r2SCAN+rVV10 run on SrMgIn2I6 in R3, rhombohedral finished: indium 5s occupation number per atom = 2.0, In 5s-band center vs. VBM (occupied states) = -2.49 eV, indium 5p occupation number per atom = 0.9, iodine 5p occupation number per atom = 5.5, I 5p-band center vs. VBM (occupied states) = -1.85 eV
r2SCAN run on Sc3Rh2Ge3 in Cmcm finished: scandium 3d occupation number per atom = 1.8, mean energy of the filled scandium 3d states measured from the Fermi level = -2.03 eV, rhodium 4d occupation number per atom = 8.4, mean energy of the filled rhodium 4d states measured from the Fermi level = -2.87 eV, germanium 4s occupation number per atom = 1.4, mean energy of the filled germanium 4s states measured from the Fermi level = -9.19 eV
r2SCAN run on Ca10(AsO4)6Se in P-3, trigonal finished: arsenic 4s occupation number per atom = 0.5, As 4s-band center vs. VBM (occupied states) = -8.99 eV, arsenic 4p occupation number per atom = 1.2, As 4p-band center vs. VBM (occupied states) = -5.56 eV, oxygen 2p occupation number per atom = 5.1, O 2p-band center vs. VBM (occupied states) = -3.26 eV
r2SCAN run on Ba2CuWO6 in I4/mmm, tetragonal finished: barium 5p occupation number per atom = 5.9, Ba 5p-band center vs. VBM (occupied states) = -10.88 eV, copper 3d occupation number per atom = 9.2, Cu 3d-band center vs. VBM (occupied states) = -2.06 eV, tungsten 5d occupation number per atom = 3.1, W 5d-band center vs. VBM (occupied states) = -4.58 eV
r2SCAN run on LaPd2Sn2 in P4/nmm, tetragonal finished: tin 5s occupation number per atom = 1.4, mean energy of the filled tin 5s states measured from the Fermi level = -7.67 eV, tin 5p occupation number per atom = 2.7, mean energy of the filled tin 5p states measured from the Fermi level = -2.84 eV
r2SCAN run on La4MgZn2Ga in R-3m, rhombohedral finished: lanthanum 5d occupation number per atom = 2.5, mean energy of the filled lanthanum 5d states measured from the Fermi level = -1.42 eV, lanthanum 4f occupation number per atom = 0.1, mean energy of the filled lanthanum 4f states measured from the Fermi level = -0.81 eV, zinc 3d occupation number per atom = 9.9, mean energy of the filled zinc 3d states measured from the Fermi level = -7.10 eV
r2SCAN run on RbLiMgO2 in C2/m, monoclinic finished: rubidium 4p occupation number per atom = 6.0, Rb 4p-band center vs. VBM (occupied states) = -10.02 eV, oxygen 2p occupation number per atom = 5.5, O 2p-band center vs. VBM (occupied states) = -0.89 eV
r2SCAN+U+rVV10 run on RbCu2ZrCl8 in P-1, triclinic finished: rubidium 4p occupation number per atom = 6.0, Rb 4p-band center vs. VBM (occupied states) = -9.63 eV, copper 3d occupation number per atom = 9.6, Cu 3d-band center vs. VBM (occupied states) = -2.57 eV, zirconium 4d occupation number per atom = 2.4, chlorine 3p occupation number per atom = 5.5
r2SCAN run on AgAu4ZnAl2 in R-3m, rhombohedral finished: aluminum 3p occupation number per atom = 2.7, mean energy of the filled aluminum 3p states measured from the Fermi level = -4.38 eV
r2SCAN run on K2PbNb2O7 in I4/mmm, tetragonal finished: niobium 4d occupation number per atom = 2.5, Nb 4d-band center vs. VBM (occupied states) = -3.80 eV, oxygen 2p occupation number per atom = 4.9, O 2p-band center vs. VBM (occupied states) = -2.30 eV
r2SCAN+rVV10 run on BaAg2F5 in C2/m finished: silver 4d occupation number per atom = 9.6, mean energy of the filled silver 4d states measured from the Fermi level = -2.24 eV, barium 5p occupation number per atom = 6.0, mean energy of the filled barium 5p states measured from the Fermi level = -11.21 eV, fluorine 2p occupation number per atom = 5.7, mean energy of the filled fluorine 2p states measured from the Fermi level = -3.90 eV
r2SCAN run on CaTiTeO6 in P-31c, trigonal finished: oxygen 2p occupation number per atom = 5.0, O 2p-band center vs. VBM (occupied states) = -1.89 eV